First-principles data

[AM05] ordered MgZr0.5Ti0.5O3 [P4/mmm] (remark: without LO-TO splitting): top optical phonon = 891 cm⁻¹
[SevenNet-l3i5 (machine-learned potential)] NiMg3Si2O8 [Pmc21] (remark: without LO-TO splitting): top optical phonon = 930 cm⁻¹
[DFT (PBE)] HfZr2SnO8 [Amm2]: lattice constant a = 3.589 Å, lattice constant b = 7.273 Å, lattice constant c = 10.68 Å, density = 7.238 g/cm³, mean distance to the nearest neighbour = 2.057 Å, shortest distance from Sn to its first shell of neighbours = 2.050 Å
[B3PW91] zinc sulfide (ZnS) [F-43m], at the lattice parameters of ZnSe: computed smallest direct gap = 2.855 eV [measured: unstrained ZnS (zinc blende, F-43m): band gap = 3.68 eV (direct, bulk)]
[MACE-MPA-0 (machine-learned potential)] HfGeN2 [P4/mmm] (remark: without LO-TO splitting): top optical phonon = 296 cm⁻¹
[r2SCAN+rVV10] ZnFeTe2 [P-4m2], under uniaxial strain of +3.6% in the [110] direction (remark: doubtful: the cells may be in different spin or electronic states, so their differences needn't come from the stated change): largest spin moment on one atom = 3.135 μB
[WC] YAgCs2I6 [Fm-3m]: computed smallest direct gap = 2.637 eV
[SevenNet-0 (machine-learned potential)] Al2Ga4N5Sb [P3m1]: elastic constant C44 = 13.07 GPa, Poisson's ratio (Hill average) = 0.331
[DFT (PBE)] NiCo2V3Si3 [P3m1], under uniaxial strain of +1.6% in the [1-100] direction: volume = 13.7 Å³ per atom
[SCAN] B2 RuAl [Pm-3m], at 4 GPa (remark: without LO-TO splitting): top optical phonon = 348 cm⁻¹
[Stillinger-Weber (force field)] ZnHgCdSe3 [C222]: shear modulus (Hill average) = 25.13 GPa, Young's modulus (Hill average) = 65.67 GPa, highest zone-centre vibration of the computed cell = 306.5 cm⁻¹, energy relative to the Imm2 order = 0.286 meV/atom, Poisson's ratio (Hill average) = 0.307, longitudinal speed of sound in a polycrystal = 3.716 km/s
[HSE06@PBE] ordered Sn0.5Si0.5O2 [I41md], biaxially strained by +1.2% in the (001) plane: computed band gap = 4.29 eV